Simulation summary

[PET-OMAD-S (machine-learned potential)] YBS3 (C2/m), +2.25% biaxial strain in the (001) plane, other dimensions held (remark: without LO-TO splitting): highest Γ-point phonon frequency = 660 cm^-1
[PBE0] monoclinic BaSrCa₄P₄ (C2/m, no. 12): bulk modulus B_0 = 43 GPa